La5Sn2As (space group I4/mcm) by r2SCAN → saturation magnetic polarisation J$_{s}$ 0.14 T, spin polarization at E$_{F}$ 25 %
AmFe$_{2}$O$_{6}$Sr (space group No. 31) by r²SCAN+U → mean atoms-in-molecules (AIM) basin volume for Sr 15.2 Å^3, mean atoms-in-molecules (AIM) basin volume for Fe 7.4 Å^3, mean atoms-in-molecules (AIM) basin volume for Am 15.9 Å^3, mean atoms-in-molecules (AIM) basin volume for O 12.0 Å^3
PbGa2Se2S2 (space group Cccm) by r2SCAN → r²SCAN energy gap without spin-orbit interaction 2.47 eV
N$_{2}$NbSc (space group No. 194) by r2SCAN → bulk modulus 279 GPa
C16H12O3 (space group P-1) by r²SCAN+rVV10 → mean atoms-in-molecules (AIM) basin volume for C 9.8 Å^3, mean atoms-in-molecules (AIM) basin volume for H 6.6 Å^3, mean atoms-in-molecules (AIM) basin volume for O 15.6 Å^3
CoLaP$_{2}$ (space group No. 129) by r2SCAN → density of electronic states at ε$_{F}$ 0.39 per eV per atom
ZrNiPdAl (space group P-3m1) by r2SCAN → calculated electronic band gap 0.00 eV
HfRu$_{4}$Sc$_{3}$ (space group No. 166) by r2SCAN → average net Bader charge per Sc atom 1.50 e, average net Bader charge per Hf atom 1.47 e, average net Bader charge per Ru atom -1.49 e
LaNiSb (space group No. 187) by r2SCAN → La 5d electron count per atom (filled states) 2.1, occupied La 5d band centre relative to E$_{F}$ -2.42 eV, La 4f electron count per atom (filled states) 0.2, occupied La 4f band centre relative to E$_{F}$ -1.57 eV, Ni 3d electron count per atom (filled states) 9.0, occupied Ni 3d band centre relative to E$_{F}$ -1.48 eV
BC$_{2}$Hf$_{4}$ (space group No. 63) by r2SCAN → volume-normalized absorption cross section of a small nanosphere in water (400–700 nm) 16 μm²/μm³, volume-normalized absorption cross section of a small nanosphere in water (700–1350 nm) 7.0 μm²/μm³
PdSeF6 (space group R-3) by r2SCAN → electron DOS effective mass 11 m_0, 300 K effective density of conduction-band states N$_{C}$ 8.8e+20 cm^-3, energy distance to the next-lowest conduction band with the same spin orientation 0.02 eV, effective mass of a hole (m*$_{h}$) 1.7 m_0, valence-band density-of-states effective mass 1.9 m_0, valence band effective density of states N$_{v}$ at 300 K 6.7e+19 cm^-3
Ca$_{3}$P$_{2}$Rh (space group No. 62) by r2SCAN → mean atoms-in-molecules (AIM) basin volume for Ca 14.6 Å^3, mean atoms-in-molecules (AIM) basin volume for Rh 24.5 Å^3, mean atoms-in-molecules (AIM) basin volume for P 32.8 Å^3